Computed values

According to BEEF-vdW on rev-vdW-DF2 geometries, an ordered monolayer of the phosphonic acid C11H25O3P (R-PO(OH)2 → RPO3H* + ½ H2, R = undecyl) on bare Ni(111) (3.21 molecules per nm², 1 per cell) (remark: not checked against measurements; uncertain by about 0.2 μB) has a spin moment change Δm$_s$ of the FM slab on coating of 0.2 μB per molecule.
According to rev-vdW-DF2, an ordered monolayer of the carboxylic acid C12H25NO2 (R-COOH → RCOO* + ½ H2, R = 11-aminoundecyl) on (0001) face of bare cobalt (1-molecule cell, 3.81 molecules/nm²) (remark: not checked against measurements; uncertain by about 0.2 μB) has a spin moment change Δm$_s$ of the FM slab on coating of -0.1 μB per molecule.